We ran hybrid DFT (HSE06) on a lithium atom occupying a boron lattice site (Li_B) in c-BP and found that its nearest-neighbor Li-B distance (charge state +1) is 2.12 Å, its displacement of Li from the lattice site in charge state +1 is 1.63 Å, its nearest-neighbor Li-P distance (charge state 0) is 2.09 Å and its displacement of Li from the lattice site in charge state 0 is 0.03 Å.